First-principles data

According to PBE, wurtzite AlN [P6$_{3}$mc] has a m$_{h}$* (harmonic average over directions) of 0.651 m_e.
At the LDA level, WO$_{2}$F$_{2}$ [Pmc2$_{1}$] (under biaxial strain of +1% in the (100) plane) shows a m$_{h}$* (harmonic average over directions) of 1.643 m_e, a strain energy E$_{s}$ of 2.622 meV atom⁻¹ and an average in-plane stress (σ$_{xx}$ + σ$_{yy}$)/2 (tensile > 0) of 2.198 GPa.
At the PBE level, GaCsF$_{4}$ [I-4m2] shows a m$_{h}$* (harmonic average over directions) of 5.781 m_e.
According to PBE, AlB$_{5}$P$_{6}$ [Cm] ([100] axis strained uniaxially by -0.8%) has a m$_{h}$* (harmonic average over directions) of 0.304 m_e, a strain energy E$_{s}$ of 0.771 meV atom⁻¹ and a uniaxial stress (+ tensile, − compressive) of -2.287 GPa.
At the PBEsol level, AlIn$_{2}$YO$_{6}$ [R3] (in the ScIn$_{2}$AlO$_{6}$ lattice) (remark: doubtful) shows a m$_{h}$* (harmonic average over directions) of 3.239 m_e.
According to RPBE, V3O2F4 [Pmn21] (remark: doubtful: the gap is so narrow that the bands may be inverted) has a m$_{h}$* (harmonic average over directions) of 4.200 m_e.
At the r2SCAN+D3(BJ) level, TlGaSeTe [R3m] (remark: doubtful: the gap is so narrow that the bands may be inverted) shows a m$_{h}$* (harmonic average over directions) of 0.096 m_e.
According to PBE, AgNaH$_{2}$O$_{2}$ [P2$_{1}$2$_{1}$2] (uniaxial [100] strain of +3%, laterally clamped) (remark: doubtful: the k-points may have missed a band edge, or a crossing of bands) has a m$_{h}$* (harmonic average over directions) of 1.656 m_e.
According to PBEsol, Mo2SSe3 [P-6m2] has a m$_{h}$* (harmonic average over directions) of 1.045 m_e.
At the PBEsol level, MoZnCa$_{2}$O$_{6}$ [I4/m] (remark: doubtful) shows a m$_{h}$* (harmonic average over directions) of 0.702 m_e.
According to PBEsol, GaAl$_{3}$P$_{4}$ [P-43m] (under biaxial strain of -0.8% in the (111) plane) has a m$_{h}$* (harmonic average over directions) of 0.312 m_e.
According to PBE+D3(BJ), In$_{4}$Se$_{3}$S [P3m1] has a m$_{h}$* (harmonic average over directions) of 0.159 m_e, a G$_{H}$ of 15.13 GPa, a Hill-averaged Young's modulus of 38.62 GPa, an elastic stiffness c11 of 66.41 GPa and an elastic stiffness c12 of 22.21 GPa.
According to optB88-vdW, KH$_{2}$PO$_{3}$S [Cm] (+1% (010) biaxial strain, out-of-plane dimension fixed) (remark: doubtful) has a m$_{h}$* (harmonic average over directions) of 6.589 m_e.
According to PBE, anatase-type SnO2 [I41/amd] (-4.5% biaxial strain in the (100) plane) (remark: doubtful) has a m$_{h}$* (harmonic average over directions) of 2.373 m_e.
According to r2SCAN, WMoNa$_{4}$O$_{8}$ [F-43m] ([110] axis strained uniaxially by -1.2%) (remark: doubtful) has a m$_{h}$* (harmonic average over directions) of 7.351 m_e.
At the PBEsol level, ZrHf2O6 [C222] (remark: doubtful) shows a m$_{h}$* (harmonic average over directions) of 2.051 m_e.
At the PBE level, Al$_{2}$YLaO$_{6}$ [I-42m] (+3% (100) biaxial strain, out-of-plane dimension fixed) shows a m$_{h}$* (harmonic average over directions) of 0.982 m_e.
According to vdW-DF-C09, K2SnBr6 [P21/c] (-1.5% biaxial strain in the (001) plane) (remark: doubtful) has a m$_{h}$* (harmonic average over directions) of 3.490 m_e.
According to PBE, alpha-Sr3P2O8 [R-3m] (+1.6% biaxial strain in the (0001) plane) has a m$_{h}$* (harmonic average over directions) of 2.010 m_e, a strain energy E$_{s}$ of 3.801 meV atom⁻¹ and an average in-plane stress (σ$_{xx}$ + σ$_{yy}$)/2 (tensile > 0) of 2.962 GPa.
At the LDA level, m-ZrO$_{2}$ (under biaxial strain of +3% in the (001) plane) (remark: doubtful) shows a m$_{h}$* (harmonic average over directions) of 2.302 m_e.
According to PBEsol, MoIn$_{2}$O$_{6}$ [P-31m] (remark: doubtful) has a m$_{h}$* (harmonic average over directions) of 1.085 m_e.
According to rSCAN, WCaBa$_{2}$S$_{6}$ [I4/m] (under biaxial strain of +1% in the (100) plane) has a m$_{h}$* (harmonic average over directions) of 0.356 m_e.
According to LDA, Ga4Al2SbPAs4 [C2] (-2% biaxial strain in the (001) plane) has a m$_{h}$* (harmonic average over directions) of 0.114 m_e.
At the LDA level, vacancy-ordered double perovskite Cs$_{2}$TeCl$_{6}$ [Fm-3m] shows a m$_{h}$* (harmonic average over directions) of 2.554 m_e.